Computed values

a-WO3, reaction W-O + HBr → W-Br + H-O of one molecule with one W-O bond, local geometry of one site selected for a low transition state: W–O 2.02 Å, W–O–W 145°, 5 O nearest neighbours at the attacked W, 2 W at the leaving O
functional: rev-vdW-DF2 on r²SCAN+rVV10 geometries
remark: the same calculation in r2SCAN+rVV10 missed its lab check on reaction energies; a learned potential made the glass; other bonds change too; its cells are open ones, with large voids; the search is unsure in glasses with a metal; the molecule splits at another bond first; the attacked bond doesn't fully break
ΔE_rxn (vs. free molecule + empty glass, negative = favourable): -0.74 eV

cubic Y2O3, O-site N complexed with O-site N (N_{O}–N_{O}), charge +3, spin 1/2, about C1 symmetry, nucleus: Y with 5 O at 2.15 to 2.31 Å and 1 N at 2.62 Å, 3.35 Å from the atom with the most spin
functional: HSE06
atomic spin population (Voronoi partitioning): 0.013 electrons
s-orbital spin population in the atom's PAW sphere: 0.002 electrons
PAW-sphere p spin population of the atom: 0.009 electrons
atomic d spin population ρd (PAW sphere): 0.009 electrons
f component of the site's PAW-sphere spin magnetisation: 0.002 electrons

gas-phase protolysis Sc(Me-amd)Cp2 + CH3OH → Sc(CH3O)Cp2 + HMe-amd, HMe-amd: N,N'-dimethylacetamidine, Me-amd: N,N'-dimethylacetamidinate
functional: transition-state theory with Eckart tunneling on PW6B95-D3(BJ)//ωB97X-D3(BJ)
remark: the same calculation in ωB97M-V missed its lab check on rates; overstated, as the saddle lies below the reactants
log10 k_HPL at 100 °C (k in cm³/molecule/s): -14.8
log10 k_HPL at 200 °C (k in cm³/molecule/s): -15.0
log10 k_HPL at 300 °C (k in cm³/molecule/s): -15.1
log10 k_HPL at 400 °C (k in cm³/molecule/s): -15.1

wurtzite GaN in P63mc, Ca on Ga's site, charge +1, spin 1, about Cs symmetry, nucleus: Ga with 4 N at 1.93 to 1.95 Å, 4.68 Å from the atom with the most spin, mean of 2 alike
functional: PBEsol on HSE06 geometries
remark: the sign means little, as η is near 1
⁶⁹Ga quadrupolar coupling constant CQ: 2.79 MHz